Ga:ZrO$_2$ in the antipolar Pbca phase, 6.25 cation% Ga, with compensating V_O on 1.56% of O sites, 0% biaxial strain relative to the polar phase's (111) plane, lowest-energy orientation for this phase, one Zr$_{30}$Ga$_2$O$_{63}$ SQS cell by r²SCAN+rVV10 (remark: not checked against measurements) => shortest edge of the pseudocubic cell 5.020 Å, middle edge of the pseudocubic cell 5.085 Å, longest edge of the pseudocubic cell 5.244 Å
a-InGaZnO$_4$ surface at a coverage of 6.9 OH/nm², band of the symmetric Si-Cl stretch of Cl bonded to Si (mixed with the skeletal bend at Si bonded to Cl, two O and Si; one mode per cell) at the reacting site after the step O-H* + O-Si(SiCl3)Cl2* → (O)2Si(SiCl3)Cl* + HCl (earlier: Si2Cl6 binds at O-H and loses Cl as HCl; SiCl3 = trichlorosilyl), simulation cell of 1.2 nm² by r²SCAN+rVV10 (remark: not checked against measurements; one small patch, and a learned potential made the glass; the product may have lower forms; less sure, as it couples to atoms that were held) => infrared intensity (per cell, field normal to the surface) 21 km/mol
clean Al(110) + 6.7 F/nm², recoil ejection of AlF from the surface, AlF with its shared ligands kicked outward normal to the surface, its Al bonded to 7 surface Al atoms and its F atoms making 1 bonds to surface Al, Al 3.85 Å under the uppermost atom, 0.90 nm², 0 K, one run at 4.446 eV recoil by r²SCAN molecular dynamics => kinetic energy of the AlF along the normal (at 226.79 fs) 0.15 eV, kinetic energy of the AlF along the normal (at 295.44 fs) 0.09 eV, kinetic energy of the AlF along the normal (at 383.71 fs) 0.06 eV, kinetic energy of the AlF along the normal (at 485.05 fs) 0.06 eV, kinetic energy of the AlF along the normal (at 576.58 fs) 0.08 eV
amorphous In-Ga-Zn oxide (In:Ga:Zn = 1:4:1), O atom (bonded to 2 Ga and 1 Zn; to 2 Ga and 2 Zn without the defect; 2.62 Å from the defect) at an O vacancy holding one H (charge -1; as H on metal; the missing O was bonded to 1 In, 1 Ga and 2 Zn; nearest metals Zn at 1.9 Å, Zn at 2.0 Å, Ga at 2.2 Å, In at 2.2 Å and Ga at 3.4 Å) by LAK on r²SCAN geometries (remark: such values missed their lab check; a learned potential made the glass; metals trap two of the electrons, and in HSE06 such forms are almost never as stable as charge +1; includes a lasting rearrangement of the glass) => quadrupole coupling C_Q of ¹⁷O 4.80 MHz
the aqueous cleavage of the Hf-N bond of Hf(OH)3-NH2 (a cluster model of the oxidised surface of a nitride of Hf) by acid hydrolysis with H3O⁺, 3 further explicit waters, etchant at 1 mol/L, hydrolysis by ωB97M-V/SMD//B3LYP-D4 (remark: this method missed its lab check; the metal has fewer neighbors than in many solids, so may react far more easily than its film; the metal may hold too few waters; ωB97M-V's barriers on metals are below measured ones) => gas-phase electronic part of the Gibbs energy barrier at 25 °C 59.3 kJ/mol, continuum solvation part of the Gibbs energy barrier at 25 °C -18.0 kJ/mol, zero-point part of the Gibbs energy barrier at 25 °C -0.7 kJ/mol, thermal enthalpy part of the Gibbs energy barrier at 25 °C -0.9 kJ/mol, entropic (-TΔS) part of the Gibbs energy barrier at 25 °C 3.2 kJ/mol
SiH3(NMe2) adsorbed on α-quartz SiO2(10-10) with 7.6 vicinal silanols per nm², intact molecule, surface coverage 0.76 nm^-2 by r²SCAN+rVV10 => shortest hydrogen bond (O-H···N, from the surface's H to the acceptor) 1.57 Å, largest change in Si-N bond length on adsorption 0.039 Å, largest change in C-N bond length on adsorption 0.023 Å
monoclinic HfO$_2$, tin-on-hafnium substitution complexed with a tin-on-hafnium substitution (Sn$_{\mathrm{Hf}}$–Sn$_{\mathrm{Hf}}$), lowest formation energy configuration for each q by DFT-HSE06 (remark: not checked against measurements) => lowest principal value of the elastic dipole (positive if it expands the crystal) (charge -2, Fermi level at the valence band top) 14.3 eV, middle principal value of the elastic dipole (positive if it expands the crystal) (charge -2, Fermi level at the valence band top) 17.7 eV, highest principal value of the elastic dipole (positive if it expands the crystal) (charge -2, Fermi level at the valence band top) 31.5 eV
clean GaAs(110) slab, surface As atom (bonded to H and 3 Ga; 0.4 Å below the adsorbate-free surface's top heavy atom) beside the adsorbed product of the step MeOH → OMe* + H* (MeOH dissociates at a bond to H), areal coverage of 0.74 per square nanometer by r²SCAN ΔSCF on r²SCAN+rVV10 geometries (remark: its lab check passed, but had no case like this; the product may have lower forms) => core-level As 3d5/2 binding-energy shift (relative to the substrate's own line) 0.65 eV, initial-state part of the As 3d5/2 shift (relative to the substrate's own line) 0.25 eV, final-state (screening) part of the As 3d5/2 shift (relative to the substrate's own line) 0.40 eV
C [Fd-3m], Be on C's site next to Mg on C's site, charge 0, spin 1, about C3v symmetry, nucleus: Mg with 1 Be at 1.90 Å and 6 C at 2.00 to 2.18 Å, part of the defect, 2.0 Å from the atom with the most spin by DFT-HSE06 (remark: the isotropic part lacks core polarization) => isotropic ²⁵Mg hyperfine coupling a 12.7 MHz, axial ²⁵Mg hyperfine coupling b (A∥ = a + 2b) 1.61 MHz
amorphous In-Zn mixed oxide with a molar In-to-Zn ratio of 1:5, O atom (of a hydroxyl; neighbours Zn at 1.97 Å (which has 4 O), Zn at 2.01 Å (4 O), Zn at 2.02 Å (4 O); H at 1.032 Å; 1.03 Å from the defect) at interstitial H (charge +1; as a hydroxyl; nearest metals Zn at 2.3 Å, Zn at 2.3 Å, Zn at 2.6 Å, Zn at 2.6 Å and Zn at 2.7 Å) by DFT-r2SCAN (remark: not checked against measurements; a learned potential made the glass; without the cell's charged background, about 0.2 eV higher per unit of positive charge; with the core hole its sign may differ) => initial-state O 1s binding-energy shift (relative to its element's mean in the defect-free film) 0.37 eV, initial-state O 1s binding-energy shift (relative to the same atom without the defect) 0.72 eV
Nb diffusion along the Σ7 (321)[-111] symmetric tilt grain boundary in bcc Mo by DFT-r2SCAN (remark: this method missed its lab check; may depend on the cell's width) => migration barrier of the Nb interstitial or interstitialcy (along [1-45]) 3.14 eV
BuSH adsorbed on bare monoclinic ZrO2(-111), intact molecule, surface coverage 0.75 nm^-2 by RPBE-D3//r²SCAN+rVV10 (remark: not checked against measurements; at best metastable, as a reacted form is lower in r2SCAN+rVV10) => adsorption energy (negative if bound) -1.10 eV
HI adsorbed on Ru(0001) already carrying 2.9 PF$_3$ adsorbates per square nanometre, A = 1.02 nm² by rev-vdW-DF2 (remark: this method missed its lab check on clean surfaces) => adsorption energy (negative if bound) -1.02 eV
interfacial N dangling bond backed by three Ga, with F added, in SiO$_2$ on the polar faces of Al$_{0.25}$Ga$_{0.75}$N, 1.1 Å deep in Al$_{0.25}$Ga$_{0.75}$N, interface 2, N-face (000$\bar{1}$) Al$_{0.25}$Ga$_{0.75}$N/SiO$_2$ by DFT-HSE06 (remark: one site in one model) => net spin moment (charge state +2) 0.00 μB, length of the F atom's shortest bond, to N (charge state +2) 1.435 Å, intrinsic atomic orbital (IAO) charge of the F atom (charge state +2) -0.19 e
amorphous indium tin zinc oxide (In:Sn:Zn = 1:1:1 in atomic ratio) with interstitial hydrogen, realization no. 5 of the 150-atom cell by DFT-r2SCAN (remark: a learned potential made the glass; not checked against measurements) => mean energy over all O sites, relative to the most stable form found (charge +1) 0.87 eV, standard deviation of the energy over all O sites (charge +1) 0.39 eV
fluorinated wurtzite ZnO(10-10), with 11.9 F per nm², etch step *ZnF2 + HCl(g) → *ZnF2-Cl + H (on 1 O), where Cl is shared with Zn (HCl splitting its H-Cl bond), 1.34 nm² cell by HSE06-D3(BJ)//r²SCAN+rVV10 (remark: the surface is metastable, as it has a lower form) => calculated gap of the thin slab with its surface states (before the step) 3.03 eV, highest occupied level of the slab (before the step, relative to vacuum) -8.91 eV, lowest unoccupied level of the slab (before the step, relative to vacuum) -5.89 eV, calculated gap of the thin slab with its surface states (with the products adsorbed) 2.97 eV
ZnS [P63mc], wurtzite structure, in tension along [2-1-10], other stresses relaxed by DFT-r2SCAN => strain energy (at 30% tensile strain) 276.0 meV/atom, strain energy (at 32.5% tensile strain) 303.0 meV/atom
amorphous mixed oxide of indium, gallium and zinc in the atomic proportions 3:1:1, In atom (with a share of the trapped electrons; neighbours O at 2.07, 2.27, 2.30 and 2.46 Å; nearest metal Zn at 2.55 Å; 1.92 Å from the defect) at an O vacancy holding one H (charge -1; as H on metal; the missing O was bonded to 2 In and 2 Zn; nearest metals Zn at 1.7 Å, In at 1.9 Å, Zn at 2.2 Å, In at 2.4 Å and Zn at 3.3 Å) by HSE06 on r²SCAN geometries (remark: such values missed their lab check, which had only other elements; a learned potential made the glass; it may ionize in a larger cell; metals trap two of the electrons, and in HSE06 such forms are almost never as stable as charge +1) => quadrupole coupling C_Q of ¹¹⁵In -483 MHz, field-gradient asymmetry η 0.45
OH/H-terminated Ge(100)-(2×1) (one of each per dimer, all OH on the same side of the dimer row), surface Ge atom (bonded to O and 2 Ge, and to F of the adsorbate; 1.5 Å below the adsorbate-free surface's top heavy atom) beside reacted F2 (split into 2 × F (on Ge)), areal coverage of 0.78 per square nanometer by r²SCAN+rVV10 (remark: other products may be lower) => bond length Ge-O 1.81 Å, shortest bond length Ge-Ge 2.44 Å, longest bond length Ge-Ge 2.46 Å, bond length Ge-F (to the adsorbate) 1.75 Å
BN [F-43m], Mg on B's site next to a vacancy of N, charge 0 by DFT-r2SCAN (remark: the vacancy's electrons may be shared out unevenly) => Bader charge of B (mean over 3 atoms 2.0 Å from the defect's centre) 1.74 e, Bader charge of N (mean over 3 atoms 2.3 Å from the defect's centre) -2.23 e, Bader charge of N (mean over 6 atoms 2.6 Å from the defect's centre) -2.20 e, Bader charge of N (mean over 2 atoms 3.0 Å from the defect's centre) -2.22 e, Bader charge of N (one atom 3.1 Å from the defect's centre) -2.22 e, Bader charge of B (mean over 3 atoms 3.4 Å from the defect's centre) 2.21 e
amorphous mixed oxide of indium, gallium and zinc in the atomic proportions 4:1:1, O atom (bonded to 3 In and 1 Zn; 3.71 Å from the defect) at an O vacancy holding two H (charge +2; as one H on metal and a hydroxyl; the missing O was bonded to 3 In and 1 Zn; nearest metals In at 2.1 Å, In at 2.3 Å, Zn at 2.3 Å, In at 2.6 Å and Ga at 3.3 Å) by LAK on r²SCAN geometries (remark: such values missed their lab check; a learned potential made the glass; the sign means little, as η is near 1) => quadrupole coupling C_Q of ¹⁷O -2.06 MHz
amorphous mixed oxide of indium, gallium and zinc in the atomic proportions 1:3:6, Zn atom (bonded to 4 O; 2.31 Å from the defect) at interstitial H (charge +1; as a hydroxyl; nearest metals Zn at 2.3 Å, Zn at 2.4 Å, Zn at 2.8 Å, Zn at 2.9 Å and In at 2.9 Å) by LAK on r²SCAN geometries (remark: such values missed their lab check; a learned potential made the glass; the sign means little, as η is near 1) => quadrupole coupling C_Q of ⁶⁷Zn -15.3 MHz
an O vacancy near the interface of orthorhombic Hf0.5Zr0.5O2(100) on amorphous Al2O3, 3.3 Å into the orthorhombic Hf0.5Zr0.5O2 from interface 1, at a site bonded to 1 Hf + 2 Zr by DFT-HSE06 (remark: one site in one model; this method missed its lab check) => vertical level above valence band of orthorhombic Hf0.5Zr0.5O2 (charge +1 to 0) 5.20 eV, relaxation energy after the vertical transition (charge +1 to 0) 0.92 eV, vertical level above valence band of orthorhombic Hf0.5Zr0.5O2 (charge 0 to +1) 3.29 eV, relaxation energy after the vertical transition (charge 0 to +1) 0.99 eV, mass-weighted displacement ΔQ between the charge states (+1/0) 3.3 amu^½ Å
unmodified ZrN (100) surface, ordered monolayer of the thiol C10H5F17S (R-SH → RS* + ½ H2, R = 1H,1H,2H,2H-perfluorodecyl), molecules packed at 3.18 per nm², 2 to a cell by optB88-vdW on rev-vdW-DF2 geometries (remark: not checked against measurements; noisy by about 0.05 eV) => work function of the uncoated surface 2.71 eV